r²SCAN run on Pd3AgHg2 (Cmmm) finished: mean atoms-in-molecules (AIM) charge on Pd = -0.10 e, mean atoms-in-molecules (AIM) charge on Ag = 0.13 e, mean atoms-in-molecules (AIM) charge on Hg = 0.09 e
r²SCAN run on Fe5RuIr6 (Immm) finished: mean atoms-in-molecules (AIM) charge on Fe = 0.76 e, mean atoms-in-molecules (AIM) charge on Ru = 0.22 e, mean atoms-in-molecules (AIM) charge on Ir = -0.67 e
r2SCAN+rVV10 run on Ca3Sb4 (Fdd2) finished: mean atoms-in-molecules (AIM) charge on Ca = 1.39 e, mean atoms-in-molecules (AIM) charge on Sb = -1.05 e
r²SCAN run on Zr3Pd4Ga4 (Immm) finished: mean atoms-in-molecules (AIM) charge on Zr = 1.52 e, mean atoms-in-molecules (AIM) charge on Pd = -1.07 e, mean atoms-in-molecules (AIM) charge on Ga = -0.08 e
r²SCAN run on GaAlP2 (P-4m2) finished: mean atoms-in-molecules (AIM) charge on Ga = 0.92 e, mean atoms-in-molecules (AIM) charge on Al = 2.19 e, mean atoms-in-molecules (AIM) charge on P = -1.55 e
r²SCAN run on ScCrRh4Ga2 (P4/mmm) finished: mean atoms-in-molecules (AIM) charge on Sc = 1.57 e, mean atoms-in-molecules (AIM) charge on Cr = 0.97 e, mean atoms-in-molecules (AIM) charge on Rh = -0.84 e, mean atoms-in-molecules (AIM) charge on Ga = 0.41 e
r²SCAN run on MgNi4Cu (F-43m) finished: mean atoms-in-molecules (AIM) charge on Mg = 1.63 e, mean atoms-in-molecules (AIM) charge on Ni = -0.40 e, mean atoms-in-molecules (AIM) charge on Cu = -0.03 e
r2SCAN+rVV10 run on C4H14N12O2 (P2_1/c) finished: mean atoms-in-molecules (AIM) charge on C = 1.34 e, mean atoms-in-molecules (AIM) charge on H = 0.50 e, mean atoms-in-molecules (AIM) charge on O = -1.27 e, mean atoms-in-molecules (AIM) charge on N = -0.82 e
r²SCAN run on La4Pd3Si (Pmm2) finished: mean atoms-in-molecules (AIM) charge on La = 1.37 e, mean atoms-in-molecules (AIM) charge on Pd = -1.37 e, mean atoms-in-molecules (AIM) charge on Si = -1.39 e
r²SCAN run on Hf4PdC3 (R-3m) finished: mean atoms-in-molecules (AIM) charge on Hf = 1.91 e, mean atoms-in-molecules (AIM) charge on Pd = -1.28 e, mean atoms-in-molecules (AIM) charge on C = -2.12 e
r2SCAN+rVV10 run on Na3LaHo2Se6 (C2/m) finished: mean atoms-in-molecules (AIM) charge on Na = 0.86 e, mean atoms-in-molecules (AIM) charge on La = 1.84 e, mean atoms-in-molecules (AIM) charge on Ho = 1.90 e, mean atoms-in-molecules (AIM) charge on Se = -1.37 e
r²SCAN run on Gd2AgAl3 (R-3m) finished: mean atoms-in-molecules (AIM) charge on Gd = 1.21 e, mean atoms-in-molecules (AIM) charge on Ag = -1.53 e, mean atoms-in-molecules (AIM) charge on Al = -0.30 e
r2SCAN+U run on CuTcF7 (C2/c) finished: mean atoms-in-molecules (AIM) charge on Cu = 1.49 e, mean atoms-in-molecules (AIM) charge on Tc = 2.72 e, mean atoms-in-molecules (AIM) charge on F = -0.60 e
r²SCAN run on VNi6Ir (Amm2) finished: mean atoms-in-molecules (AIM) charge on V = 1.22 e, mean atoms-in-molecules (AIM) charge on Ni = -0.07 e, mean atoms-in-molecules (AIM) charge on Ir = -0.79 e
r2SCAN+U run on BaCa2VF8 (P2/m) finished: mean atoms-in-molecules (AIM) charge on Ba = 1.70 e, mean atoms-in-molecules (AIM) charge on Ca = 1.70 e, mean atoms-in-molecules (AIM) charge on V = 1.64 e, mean atoms-in-molecules (AIM) charge on F = -0.84 e
r²SCAN run on BaLaGaO4 (P2_12_12_1) finished: mean atoms-in-molecules (AIM) charge on Ba = 1.56 e, mean atoms-in-molecules (AIM) charge on La = 2.16 e, mean atoms-in-molecules (AIM) charge on Ga = 1.83 e, mean atoms-in-molecules (AIM) charge on O = -1.39 e